{"compound": "NbSn3S8", "space_group": "P3m1", "method": "rVV10", "DOS within ~0.4 eV of E_F [states/eV per atom]": 0.230}
{"compound": "Lu4Te3S2O2", "space_group": "C2", "method": "LDA", "remark": "doubtful: it includes the strain energy of another functional's geometry", "formation enthalpy [eV atom⁻¹]": -2.05}
{"compound": "Sr2In", "space_group": "P31m", "system": "neutral In_{i}, 27 atoms per supercell", "method": "r2SCAN", "DOS within ~0.4 eV of E_F [states/eV per atom]": 0.673}
{"compound": "W3Mo3RuIr", "space_group": "R3", "system": "Pt_{Ir}, 1 of 4 replaced", "method": "r2SCAN", "a [Å]": 7.040, "lattice parameter c [Å]": 8.616, "avg. dopant–NN distance (12 neighbors) [Å]": 2.801, "relative change in volume per atom [%]": 0.205}
{"compound": "La4Zn3Bi8", "space_group": "Fmm2", "system": "neutral O_{i}, 30 atoms per supercell", "method": "HSE06", "calculated HOMO-LUMO gap [eV]": 0.000}
{"compound": "Zr4NbCN4", "space_group": "R-3m", "system": "neutral B_{i}, vs. pure elements, 30 atoms/cell", "method": "r²SCAN+SOC", "formation enthalpy [eV]": 4.27}
{"compound": "Fr2RbNbTe4", "space_group": "I-42m", "system": "(100) face, film 18.4 angstroms in thickness", "method": "r2SCAN", "remark": "doubtful: the cells may differ in a second way, such as a distortion that only some of them made, so their differences needn't come from the stated change", "surface energy [J m-2]": 0.11}
{"compound": "Sc3BiSeS5", "space_group": "P21/m", "method": "r2SCAN", "mass per unit volume [g/cc]": 4.493, "average nearest-neighbour interatomic distance [Å]": 2.620, "a [Å]": 10.83, "length of lattice vector b [Å]": 3.850, "lattice parameter c [Å]": 10.95, "interaxial angle β in the conventional cell [deg]": 109.4}
{"compound": "LaCo4Al", "space_group": "P-6m2", "system": "Zn substituting for Al, 1 in 6", "method": "HSE06", "DOS within ~0.4 eV of E_F [states/eV per atom]": 0.359, "near-E_F spin polarization [%]": 4.80, "total magnetic moment per cell [μB]": 39.7, "highest spin magnetic moment among all atomic sites [μB]": 2.157}
{"compound": "Y15PbN16", "space_group": "Im-3m", "method": "LDA", "remark": "doubtful", "highest spin magnetic moment among all atomic sites [μB]": 0.048}
{"compound": "MgZrPdCu", "space_group": "F-43m", "system": "(110) face, film 6.8 angstroms in thickness", "method": "r2SCAN", "average nearest-neighbour interatomic distance [Å]": 2.690, "geometric slab thickness excluding atomic radii [Å]": 4.591, "shortest interatomic distance [Å]": 2.619}
{"compound": "Ba5Mg", "space_group": "C2/m", "system": "(100) face, film 6.8 angstroms in thickness", "method": "PBEsol", "DOS within ~0.2 eV of E_F [states/eV per atom]": 1.954}
{"compound": "ScPt2Si", "space_group": "Cmcm", "system": "(110) surface, 3.4 Å film", "method": "PBEsol", "workfunction [eV]": 2.87}
{"compound": "Sr2PbO4-type dicadmium stannate", "system": "(010) face, film 9.9 angstroms in thickness", "method": "LDA", "surface energy [J m-2]": 1.18}
{"compound": "YBiO4", "space_group": "P2/c", "system": "S substituting for O (next to 1 Bi and 2 Y), 1 in 16", "method": "HSE06", "remark": "doubtful: the cells may differ in a second way, such as a distortion that only some of them made, so their differences needn't come from the stated change", "calculated largest energy gap near the Fermi level [eV]": 2.522, "calculated HOMO-LUMO gap [eV]": 1.629}
{"compound": "CaCuBi", "system": "(110)-oriented film, thickness: approx. 9 Å", "method": "r2SCAN", "EA [eV]": 3.14}
{"compound": "Ir2ZnAl", "space_group": "P4/mmm", "method": "r2SCAN", "incompressibility [GPa]": 239}
{"compound": "Ti3Co", "space_group": "C2/m", "method": "PBEsol", "DOS within ~0.4 eV of E_F [states/eV per atom]": 1.227}
{"compound": "Y7ScSi8", "space_group": "Pmm2", "system": "middle pair", "method": "HSE06", "DOS within ~0.4 eV of E_F [states/eV per atom]": 0.410}
{"compound": "Te2As2Se", "system": "neutral Te_{Se} in a sheet, 60 atoms per supercell", "method": "HISS", "ionization potential (IP) [eV]": 5.36}
{"compound": "Rb2Ag4S3", "space_group": "C2/m", "system": "Pb_{Ag} (8-fold site), with 12.5% lead", "method": "TASK", "remark": "doubtful", "total magnetic moment per cell [μB]": 0.195, "highest spin magnetic moment among all atomic sites [μB]": 0.048}
{"compound": "Cd6S2Se3Te", "space_group": "Cm", "system": "Bi substituting for Se (site 2 of 3), 1 in 9", "method": "HSE06", "calculated largest energy gap near the Fermi level [eV]": 0.718, "calculated HOMO-LUMO gap [eV]": 0.718, "total magnetic moment per cell [μB]": 1, "highest spin magnetic moment among all atomic sites [μB]": 0.318}
{"compound": "KN2O2SF5", "space_group": "P2_1/m", "system": "P_{S}, 1 of 4 replaced", "method": "evGW0@r²SCAN", "calculated HOMO-LUMO gap [eV]": 4.524}
{"compound": "Pt16ZrSn15", "space_group": "P-6m2", "method": "PBEsol", "DOS within ~0.4 eV of E_F [states/eV per atom]": 0.362}
{"compound": "TaTiVSnS8", "space_group": "P2/m", "method": "LDA", "mean atomic volume [A^3/atom]": 18.4}
{"compound": "alpha-SnO", "space_group": "P4/nmm", "system": "C substituting for O, 1 in 16", "method": "r2SCAN", "remark": "doubtful: it includes the strain energy of another functional's geometry", "substitution energy [eV]": 6.23}
{"compound": "LiBa3SrBi3O12", "space_group": "R-3m", "method": "HSE06", "formation enthalpy [eV atom⁻¹]": -1.83}
{"compound": "InGaAsSb", "space_group": "Cm", "system": "(010) face, film 6.5 angstroms in thickness", "method": "LDA", "remark": "doubtful: it includes the strain energy of another functional's geometry", "surface energy [J m-2]": 0.61}
{"compound": "Au2CuSn4", "space_group": "C2/m", "system": "neutral Cu-on-Sn antisite (5-fold site), 28-atom cell", "method": "PBEsol", "DOS within ~0.4 eV of E_F [states/eV per atom]": 0.388}
{"compound": "Hg2Zn4S2Te3Se", "space_group": "Cm", "method": "Stillinger-Weber (force field)", "mean atomic volume [A^3/atom]": 26.0}
{"compound": "BaPdP", "space_group": "P2_13", "system": "neutral C_{i}, 24 atoms per supercell", "method": "r2SCAN", "max. displacement of host atoms [Å]": 0.593}
{"compound": "MgSc2Hf", "space_group": "P4/mmm", "method": "PBEsol", "mean atomic volume [A^3/atom]": 22.6}